formula  symmetry  method  result  lab value
triclinic KMoH2Cl8  P-1, no. 2  r²SCAN+U+rVV10  μ_0M 0.038 T  -
rhombohedral ordered Sc2Mg0.5Zn0.5Ir  R-3m, no. 166  r2SCAN  EFG V_zz (Mg) -0.25 ×10²¹ V/m²; Mg quadrupolar asymmetry parameter η_Q 0.00; magnitude of C_Q(Mg) 1.18 MHz; highest NQR transition frequency for Mg 0.355 MHz; EFG V_zz (Zn) 0.54 ×10²¹ V/m²; Zn quadrupolar asymmetry parameter η_Q 0.00  -
rhombohedral TiTa4S10  R3m, no. 160  r²SCAN+rVV10  computed band-gap energy 0.00 eV  Ti0.2Ta0.8S2 (alloy): band gap 0 eV (a metal, no gap)
orthorhombic CuZnF4  Cmmm, no. 65  r2SCAN  DOS effective mass m_d* of the conduction band 3.9 mₑ; CB effective density of states at 300 K 1.9e+20 cm^-3; energy separation to the next conduction band of the same spin 3.57 eV; m_h 5.6 mₑ; hole density-of-states effective mass 14 mₑ; effective density of states in the valence band at 300 K 1.3e+21 cm^-3  -
orthorhombic Nd2Co3Ge5  Ibam, no. 72  r2SCAN  bare plasma frequency ω_pl 2.59 eV; root mean square (RMS) electron velocity on the Fermi surface 2.87 ×10⁵ m/s; product of resistivity and mean free path 23.3 ×10⁻¹⁶ Ω m²; ħω_p,min 2.47 eV; maximum Drude plasma frequency 2.72 eV; ρλ product along the best axis 22.6 ×10⁻¹⁶ Ω m²  -
LaAgAuIn  F-43m  r2SCAN  distance between the nearest silver and indium atoms 3.11 Å; distance between the nearest gold and indium atoms 3.11 Å; distance between the nearest lanthanum and silver atoms 3.11 Å  -
SrY5  Amm2  r2SCAN  N(E_F) 0.93 per eV per atom  -
hexagonal ZrI3  P6_3/mcm, no. 193  r²SCAN+rVV10  σ_abs/V for a small spherical nanoparticle in water at λ = 400–700 nm 2.1 μm²/μm³; σ_abs/V for a small spherical nanoparticle in water at λ = 700–1350 nm 9.7 μm²/μm³  -
monoclinic Sr2Cr(CO3)F5  P2_1/c, no. 14  r²SCAN+U  atomic volume 13.3 Å^3/atom  -
tetragonal PmYNb2O8  I-4, no. 82  r2SCAN  atomic volume 12.8 Å^3/atom  -
cubic MnFe3  Fm-3m, no. 225  r2SCAN  Fe–Fe nearest-neighbor distance 2.53 Å; distance between the nearest manganese and iron atoms 2.53 Å  -
hexagonal Cr3GeC2  P6_3/mmc, no. 194  r2SCAN  ε″ (interband, 0.5 eV) 74; ε″ (interband, 0.75 eV) 39; ε″ (interband, 1 eV) 35; ε″ (interband, 1.25 eV) 25; ε″ (interband, 1.5 eV) 24; ε″ (interband, 2 eV) 21  -
Cu3Ge  Pm-3m  r2SCAN  bare plasma frequency ω_pl 8.53 eV; root mean square (RMS) electron velocity on the Fermi surface 10.8 ×10⁵ m/s; product of resistivity and mean free path 7.37 ×10⁻¹⁶ Ω m²  -
hexagonal CaTa4S8  P6_3/mmc, no. 194  r2SCAN  distance between the nearest tantalum and sulfur atoms 2.44 Å; distance between the nearest calcium and sulfur atoms 2.81 Å  -
rhombohedral Sr7Y6SeF30  R-3, no. 148  r2SCAN  shear modulus 47.1 GPa; elastic modulus 121 GPa; Poisson's ratio 0.28; mass density 5.01 g/cm3; bulk modulus under hydrostatic loading 93.5 GPa; universal elastic anisotropy index 0.16  -
cubic VIrCuGa  F-43m, no. 216  r2SCAN  hull distance 74 meV/atom; atomisation energy per atom 4.97 eV atom⁻¹; mass density 11.73 g/cm3; E_form (SOC) -0.329 eV atom⁻¹  -